DFT results

When C12H11N3O2 (space group P-1, No. 2) is calculated with r2SCAN + spin-orbit coupling, the spin-splitting energy ΔE (VB) is 0.00 meV, the linear spin-splitting coefficient for holes is 0.00 eV Å, the conduction-band spin splitting Δc is 0.00 meV and the conduction-band spin-splitting constant α is 0.00 eV Å. We ran r2SCAN+rVV10 on Br4Cs2I2Ta (space group I4/mmm, No. 139) and found that its spin splitting between the valence band edges is 1.83 eV and its fully spin-polarised energy range at the bottom of the conduction band is 0.40 eV. When La2Co3IrSi4 (space group P-4m2) is calculated with r2SCAN (remark: metallic, and in good metals electrons carry most of the heat), the bulk-to-shear modulus ratio is 1.46, the longitudinal sound velocity is 5.61 km/s, the vt is 3.36 km/s, the vm is 3.72 km/s, the characteristic Debye temperature Θ is 434 K and the κ_min is 1.1 W/m-K. We ran r2SCAN on the nickel indium antimonide Ni12In3Sb (space group P4/mmm, No. 123) and found that its N(EF) is 0.65 per eV per atom. We ran r2SCAN on Sc3IrZn8 intermetallic (space group R3m, No. 160) and found that its C11 is 201 GPa, its C12 is 69.2 GPa, its C13 is 60.7 GPa, its C33 is 171 GPa, its C44 is 65.3 GPa and its C14 is -3.8 GPa. When the barium tin telluride BaSnTe2 (space group P4/mmm, No. 123) is calculated with r2SCAN+rVV10, the effective mass of holes in the a–b plane is 0.12 m0 and the effective hole mass along the crystallographic c axis is 0.25 m0. When Sr2Au3Zn4In intermetallic (space group P-4m2, No. 115) is calculated with r2SCAN (remark: metallic, and in good metals electrons carry most of the heat), the bulk-to-shear modulus ratio is 3.34, the longitudinal sound velocity is 3.31 km/s, the vt is 1.53 km/s, the vm is 1.72 km/s, the characteristic Debye temperature Θ is 184 K and the κ_min is 0.46 W/m-K. When the zirconium vanadium silicide Zr2V3Si (space group P6_3/mmc, No. 194) is calculated with r2SCAN, the Zr-site Vzz is -5.58 ×10²¹ V/m², the asymmetry parameter η of the Zr EFG tensor is 0.10, the absolute value of eQV_zz/h at the zirconium nucleus is 23.8 MHz, the highest-frequency Zr NQR line is 7.12 MHz, the V-site Vzz is -2.86 ×10²¹ V/m² and the asymmetry parameter η of the V EFG tensor is 0.35. We ran r2SCAN on 3R-lithium titanium disulfide and found that its imaginary part of the interband dielectric function at 3 eV is 6.6 and its imaginary part of the interband dielectric function at 5 eV is 9.4. We ran r2SCAN on the niobium iron phosphide Nb5Fe4P4 (space group I4/m, No. 87) and found that its average volume of niobium atoms by Bader partitioning is 14.1 Å3, its average volume of iron atoms by Bader partitioning is 10.7 Å3 and its average volume of phosphorus atoms by Bader partitioning is 16.1 Å3. We ran r2SCAN on CoPt intermetallic (space group I4_1/amd, No. 141) and found that its first-neighbor distance r(Co–Co) is 2.66 Å and its minimum Co–Pt interatomic distance is 2.66 Å. We ran r2SCAN+rVV10 on AsBrEu2 (space group R-3m, No. 166) and found that its formation energy from the elements is -1.82 eV/atom. We ran r2SCAN on ErCu4Ag intermetallic (space group F-43m, No. 216) and found that its first-neighbor distance r(Cu–Cu) is 2.47 Å, its minimum Cu–Ag interatomic distance is 2.92 Å and its minimum Er–Cu interatomic distance is 2.92 Å. We ran r2SCAN on PdCu7Zn4 intermetallic (space group P-1, No. 2) and found that its calculated bandgap energy is 0.00 eV. We ran r2SCAN+rVV10 on the cesium lead bromide Cs2PbBr6 (space group Fm-3m, No. 225) and found that its formation energy from the elements is -1.32 eV/atom. When the potassium copper hydride K3CuH4 (space group Pmmn, No. 59) is calculated with HSE06, the calculated smallest direct gap is 3.47 eV and the calculated band gap in the presence of spin-orbit coupling is 3.42 eV. We ran r2SCAN on NO5Sc6 (space group C2/m, No. 12) and found that its Sc 3d PDOS at EF (states/eV/Sc atom) is 0.60, its O 2p PDOS at EF (states/eV/O atom) is 0.055 and its N 2p PDOS at EF (states/eV/N atom) is 0.040. We ran r2SCAN on Ti2AgAl intermetallic (space group P4/mmm, No. 123) and found that its unscreened Drude ħω_p is 3.85 eV, its lowest of the three principal unscreened plasma energies is 2.12 eV, its ħω of the lowest plasmon is 13.70 eV, its solar absorptance of an opaque sample is 42 %, its visible transmittance T_vis at a film thickness of 10 nm is 23 % and its spectral width of the indefinite-permittivity range is 0.00 eV. When the niobium zinc nitride Nb3Zn3N (space group Fd-3m, No. 227) is calculated with r2SCAN, the unscreened Drude ħω_p is 2.19 eV, the ħω of the lowest plasmon is 16.40 eV, the solar absorptance of an opaque sample is 45 %, the visible transmittance T_vis at a film thickness of 10 nm is 22 % and the average interband ε₂ between 800 and 2500 nm is 37. When the yttrium silicide YSi3 (space group Cmcm, No. 63) is calculated with r2SCAN, the N(EF) is 0.30 per eV per atom. When C4H10N8O6 (space group P-1) is calculated with r2SCAN+rVV10 shifted to the HSE06 gap, the refractive index at 589 nm for light polarized at 34° to b is 1.46, the principal index of refraction at λ = 589 nm with vibration direction 7° from c is 2.02 and the real part of the refractive index at 589 nm with the electric field 40° off the a axis is 2.11. We ran r2SCAN on the magnesium indium tantalum oxide Mg2InTaO6 (space group R3, No. 146) and found that its mean atomic volume is 11.2 Å³/atom. When IrCu3Zn intermetallic (space group P2_1/m, No. 11) is calculated with r2SCAN, the (ρλ)_max (worst transport axis) is 14.1 ×10⁻¹⁶ Ω m². When the sodium strontium lanthanum hydride NaSrLaH6 (space group P3, No. 143) is calculated with r2SCAN, the mean atomic volume is 13.9 Å³/atom. When the indium aluminum antimonide InAl4Sb5 (space group Imm2, No. 44) is calculated with r2SCAN+rVV10, the mean atomic volume is 30.2 Å³/atom. When C8H10O8P2U (space group P2_1/c, No. 14) is calculated with r2SCAN+rVV10, the effective mass of holes along c* is 2.5 m0, the hole effective mass along the b axis is 6.4 m0 and the hole effective mass along a is 16 m0. When the barium lanthanum titanium oxide Ba3LaTi4O12 (space group P4/mmm, No. 123) is calculated with r2SCAN+U, the avg. Bader charge (Ba) is 1.56 e, the avg. Bader charge (La) is 2.18 e, the avg. Bader charge (Ti) is 2.29 e and the avg. Bader charge (O) is -1.34 e. When the nickel palladium oxide NiPdO (space group P4/mmm, No. 123) is calculated with r2SCAN, the free-carrier plasma frequency is 4.55 eV, the square root of the mean-square Fermi velocity is 4.77 ×10⁵ m/s, the λ × ρ0 is 12.1 ×10⁻¹⁶ Ω m², the lowest Drude plasma frequency is 3.46 eV, the largest principal plasma frequency is 6.17 eV and the ρ × λ (best axis) is 6.44 ×10⁻¹⁶ Ω m². When CLaMn2ScSi2 (space group Cm, No. 8) is calculated with r2SCAN, the free-carrier plasma frequency is 1.18 eV, the square root of the mean-square Fermi velocity is 1.57 ×10⁵ m/s, the λ × ρ0 is 60.2 ×10⁻¹⁶ Ω m², the lowest Drude plasma frequency is 1.03 eV, the largest principal plasma frequency is 1.26 eV and the ρ × λ (best axis) is 53.1 ×10⁻¹⁶ Ω m². We ran r2SCAN on Ba2CuAu2 (space group C2/m) and found that its spectral width of the indefinite-permittivity range is 0.00 eV and its average interband ε₂ between 800 and 2500 nm is 27. When Br2Cl4PuRb2 (space group C2/m, No. 12) is calculated with r2SCAN+U, the magnitude of the Pu spin magnetic moment with spin-orbit coupling is 3.69 Bohr magnetons and the net spin moment with SOC is 3.85 μB per formula unit. We ran r2SCAN+rVV10 on SnSe2 (space group R-3m) and found that its compression modulus is 31 GPa.